Computed values

formula	theory	remark	result
amorphous Si35N40H25 (at.%, ρ = 2.062 g/cm³)	r²SCAN+rVV10	a learned potential made the glass	E 94.1 GPa; mean bond distance 1.755 Å; formation energy E_f -0.748 eV per atom; pressure -2.0 GPa
amorphous Ge39As23Te7Se31	r²SCAN	a learned potential made the glass	static relative permittivity 18.9
amorphous Hf0.8Al0.2O0.834N0.711	r²SCAN+rVV10	a learned potential made the glass	mass per unit volume 9.061 g/cc; E 172 GPa; mean coordination of the cations 5.64; mean bond distance 2.096 Å; formation energy E_f -2.67 eV per atom
amorphous Zn68Sn32 oxide	r²SCAN	a learned potential made the glass	static relative permittivity 15.5
amorphous 52.2Ta2O5·24.8Al2O3·23GeO2	r²SCAN	a learned potential made the glass	static relative permittivity 12.3
amorphous Si0.28Sr0.26Al0.23Zr0.23O0.746N0.586	r²SCAN	a learned potential made the glass	static relative permittivity 12.7
amorphous (ZnO)0.59(SnO2)0.41	r²SCAN with HSE06's shift	a learned potential made the glass	index of refraction (n) for 633 nm light 2.075
amorphous Ti78Hf22 oxide	r²SCAN	a learned potential made the glass	static relative permittivity 28.2
amorphous 58.8ZnO·13Ga2O3·14.7SiO2·13.6SnO2	r²SCAN with HSE06's shift	a learned potential made the glass	index of refraction (n) for 633 nm light 1.912
amorphous Hf0.5Al0.39Si0.11O1.475N0.22	r²SCAN+rVV10	a learned potential made the glass	mass per unit volume 6.746 g/cc; E 160 GPa; mean coordination of the cations 5.33; mean bond distance 1.977 Å; formation energy E_f -3.17 eV per atom
amorphous 80.2SiO2·19.8Al2O3	r²SCAN	a learned potential made the glass	static relative permittivity 4.54
amorphous Ge33Sb7Se60	HSE	a learned potential made the glass	calculated electronic band gap ignoring tail states 2.06 eV
amorphous 38.8Al2O3·45HfO2·16.3Sc2O3	r²SCAN	a learned potential made the glass	static relative permittivity 13.6
amorphous Zn50In39Sn11 oxide	r²SCAN	a learned potential made the glass	static relative permittivity 15.3
amorphous Si0.83Zr0.17O0.255N1.163	r²SCAN	a learned potential made the glass	static relative permittivity 10.6
amorphous C58H42 (at.%, ρ = 2.461 g/cm³)	r²SCAN+rVV10	a learned potential made the glass	E 369 GPa; average coordination number 3.76; mean bond distance 1.498 Å; formation energy E_f 0.248 eV per atom; pressure 31 GPa
amorphous Co62Si10B28	r²SCAN	a learned potential made the glass	mass per unit volume 7.628 g/cc; average coordination number 11.7; mean bond distance 2.346 Å; formation energy E_f -0.0798 eV per atom
amorphous Ti52Ba25Zr15Hf8 oxide	r²SCAN	a learned potential made the glass	static relative permittivity 20.2
amorphous In62Sn38 oxide	r²SCAN+rVV10	a learned potential made the glass	mass per unit volume 6.795 g/cc; E 122 GPa; mean coordination of the cations 5.74; mean bond distance 2.124 Å; formation energy E_f -1.78 eV per atom
amorphous Hf55Si26Al19 oxide	r²SCAN with HSE06's shift	a learned potential made the glass	calculated Tauc-plot optical bandgap 5.85 eV; index of refraction (n) for 633 nm light 1.859
amorphous 67La2O3·16.5Y2O3·16.5BaO	r²SCAN with HSE06's shift	a learned potential made the glass	calculated Tauc-plot optical bandgap 4.84 eV; index of refraction (n) for 633 nm light 2.045
amorphous Fe52Co13B25C10	r²SCAN	a learned potential made the glass	mass per unit volume 7.221 g/cc; average coordination number 11.5; mean bond distance 2.362 Å; formation energy E_f 0.0759 eV per atom
amorphous Co38Ni32B30	r²SCAN	a learned potential made the glass	mass per unit volume 8.046 g/cc; average coordination number 11.8; mean bond distance 2.335 Å; formation energy E_f -0.0476 eV per atom